Simulation summary

Cd3Be3S2Se4 (P3m1) by DFT-LDA (remark: doubtful: it includes the strain energy of another functional's geometry) => formation energy -0.62 eV/atom
hexagonal TaRu2 (P6422) by DFT (r2SCAN) => formation energy -0.05 eV/atom
NbRu2Cu (P4/mmm) by DFT (r2SCAN) => formation energy -0.11 eV/atom
tetragonal LuWO4 (I41/a) by DFT (r2SCAN) => formation energy -2.86 eV/atom